DFT results

DFT (r2SCAN) predicts that SnTa3P6O24 [R3] has a fully spin-polarised energy range at the top of the valence band of 4.42 eV and an opposite-spin CBM relative to the overall CBM of 0.10 eV. r2SCAN+U predicts that Zn3Fe4Mo6O24 [P-1] has a fully spin-polarised energy range at the top of the valence band of 1.74 eV and an opposite-spin CBM relative to the overall CBM of 0.03 eV. r2SCAN+U+rVV10 gives TlCuFeBr5 [C2/c] a fully spin-polarised energy range at the top of the valence band of 0.07 eV and an opposite-spin CBM relative to the overall CBM of 3.43 eV. DFT (r2SCAN) predicts that ScEu2SbO6 [Fm-3m] has a fully spin-polarised energy range at the top of the valence band of 3.87 eV and an opposite-spin CBM relative to the overall CBM of 0.01 eV. DFT (r2SCAN) gives Cr5NaSe8 [C2/m] a fully spin-polarised energy range at the top of the valence band of 0.33 eV and an opposite-spin CBM relative to the overall CBM of 0.57 eV. r2SCAN+U gives W4Mn4La3Sr5O24 [P1] a fully spin-polarised energy range at the top of the valence band of 0.44 eV and an opposite-spin CBM relative to the overall CBM of 0.24 eV. r2SCAN+rVV10 predicts that C14H24Cl12MnN8Nb6 [Fm-3m] has a fully spin-polarised energy range at the top of the valence band of 0.34 eV and an opposite-spin CBM relative to the overall CBM of 0.01 eV. r2SCAN+U predicts that FeMg3Ca3NaSi8O24 [P2] has a fully spin-polarised energy range at the top of the valence band of 0.15 eV and an opposite-spin CBM relative to the overall CBM of 2.67 eV. r2SCAN+U gives MoNa2F6 [P42/mnm] a fully spin-polarised energy range at the top of the valence band of 2.89 eV and an opposite-spin CBM relative to the overall CBM of 1.15 eV. r2SCAN+U gives W2CaO6 [C2/m] a fully spin-polarised energy range at the top of the valence band of 2.19 eV and an opposite-spin CBM relative to the overall CBM of 0.64 eV. r2SCAN+U gives K2NpCl6 [C2/m] a fully spin-polarised energy range at the top of the valence band of 0.69 eV and an opposite-spin CBM relative to the overall CBM of 0.67 eV. r2SCAN+U+rVV10 predicts that Mn3CoO8 [R-3m] has a fully spin-polarised energy range at the top of the valence band of 0.12 eV and an opposite-spin CBM relative to the overall CBM of 0.32 eV. r2SCAN+U gives Np2UO6 [Immm] a fully spin-polarised energy range at the top of the valence band of 2.46 eV and an opposite-spin CBM relative to the overall CBM of 0.95 eV. r2SCAN+rVV10 gives C14H16FeN2O6 [P21/c] a fully spin-polarised energy range at the top of the valence band of 1.19 eV and an opposite-spin CBM relative to the overall CBM of 0.17 eV. r2SCAN+rVV10 predicts that C20H12CuN2O4 [C2/c] has a fully spin-polarised energy range at the top of the valence band of 0.45 eV and an opposite-spin CBM relative to the overall CBM of 0.13 eV. DFT (r2SCAN) gives Pu3YLi4S8 [R-3m] a fully spin-polarised energy range at the top of the valence band of 1.64 eV and an opposite-spin CBM relative to the overall CBM of 0.70 eV. r2SCAN+rVV10 predicts that C16H14Cl2CuN4S2 [P21/c] has a fully spin-polarised energy range at the top of the valence band of 0.47 eV and an opposite-spin CBM relative to the overall CBM of 1.31 eV. r2SCAN+U predicts that PuKFr2Br6 [Fm-3m] has a fully spin-polarised energy range at the top of the valence band of 1.19 eV and an opposite-spin CBM relative to the overall CBM of 1.59 eV. DFT (r2SCAN) gives EuHBr [P4/nmm] a fully spin-polarised energy range at the top of the valence band of 2.93 eV and an opposite-spin CBM relative to the overall CBM of 0.47 eV. r2SCAN+U gives PuRb2Cs3F9 [P-3m1] a fully spin-polarised energy range at the top of the valence band of 0.39 eV and an opposite-spin CBM relative to the overall CBM of 0.97 eV. DFT (r2SCAN) predicts that YbCsP2O7 [P21/c] has a fully spin-polarised energy range at the top of the valence band of 0.34 eV and an opposite-spin CBM relative to the overall CBM of 4.57 eV. r2SCAN+rVV10 gives C22H32N2NiO10 [P1] a fully spin-polarised energy range at the top of the valence band of 0.10 eV and an opposite-spin CBM relative to the overall CBM of 0.88 eV. r2SCAN+rVV10 gives Dy7C2OI12 [P-1] a fully spin-polarised energy range at the top of the valence band of 1.27 eV and an opposite-spin CBM relative to the overall CBM of 0.50 eV. r2SCAN+U+rVV10 predicts that VInBeF6 [P1] has a fully spin-polarised energy range at the top of the valence band of 0.27 eV and an opposite-spin CBM relative to the overall CBM of 1.27 eV. r2SCAN+U gives VMn2F8 [I-42m] a fully spin-polarised energy range at the top of the valence band of 2.50 eV and an opposite-spin CBM relative to the overall CBM of 1.57 eV. r2SCAN+U predicts that Mn2ZnCuBa2F14 [C2/c] has a fully spin-polarised energy range at the top of the valence band of 1.36 eV and an opposite-spin CBM relative to the overall CBM of 2.01 eV. r2SCAN+U gives MnBaCsO4 [Pnma] a fully spin-polarised energy range at the top of the valence band of 1.27 eV and an opposite-spin CBM relative to the overall CBM of 0.84 eV. r2SCAN+rVV10 predicts that Ce3LaRb4S8 [R-3m] has a fully spin-polarised energy range at the top of the valence band of 2.04 eV and an opposite-spin CBM relative to the overall CBM of 0.11 eV. r2SCAN+rVV10 gives UThBa2S6 [P21/c] a fully spin-polarised energy range at the top of the valence band of 1.40 eV and an opposite-spin CBM relative to the overall CBM of 0.75 eV. r2SCAN+U gives MoBe2CsF8 [R-3] a fully spin-polarised energy range at the top of the valence band of 2.01 eV and an opposite-spin CBM relative to the overall CBM of 0.14 eV. r2SCAN+U gives CsRb2V3F12 [P-1] a fully spin-polarised energy range at the top of the valence band of 3.06 eV and an opposite-spin CBM relative to the overall CBM of 1.23 eV. DFT (r2SCAN) gives IrRuSnO6 [P42nm] a fully spin-polarised energy range at the top of the valence band of 0.26 eV and an opposite-spin CBM relative to the overall CBM of 0.06 eV.